First-principles data

Formula & Symmetry & Case & Functional & Film's refractive index n at 1899 nm & Film's extinction coefficient k at 1899 nm \\
\hline
BiPb$_2$NaO$_6$ & No. 146 & gap: HSE06, wavelength: 1899, pitch: 855, height: 948 & r2SCAN with the gap of HSE06, with independent particles & 2.48 & 0.00 \\